(110) TiNbRu2 surface in Fm-3m, film thickness 4.4 Å by PBEsol => D(E) averaged from about 0.2 eV below to about 0.2 eV above E_F 0.858 states/eV per atom
TaMoSe4 in Cm, neutral Mo-site vacancy, 36-atom host supercell by LDA => D(E) averaged from about 0.4 eV below to about 0.4 eV above E_F 0.420 states/eV per atom
GeSb2Se4, As atom occupying a Se lattice site (next to 3 Sb) in a sheet, in-plane strain ε_xx = ε_yy = +2.4%, 6.25% As by rev-vdW-DF2 (remark: doubtful) => M_tot per cell 0.999 Bohr magnetons
Al2GeSiO7 in Cm, (010) surface, 3.9 Å film by PBEsol => surface energy γ 2.2 J/m2
ordered Hf0.5Zr0.5O2 in I41/a by PBEsol => formation energy per atom -3.5 eV atom⁻¹
TaMoN2 in P-6 by PBEsol => D(E) averaged from about 0.4 eV below to about 0.4 eV above E_F 0.496 states/eV per atom
ordered GaSe0.75S0.25 in P3m1, Pb atom occupying a Ga lattice site (site 3 of 4), 1 out of 16 by LDA (remark: doubtful: the moment doesn't fit the electron count, so bands are partly filled on this k-mesh) => M_tot per cell 0.662 Bohr magnetons, maximum local spin moment 0.194 Bohr magnetons
(11-20) ZnSnAs2 surface in P3m1, film thickness 8.4 Å by PBE => E_vac − E_VBM 4.9 eV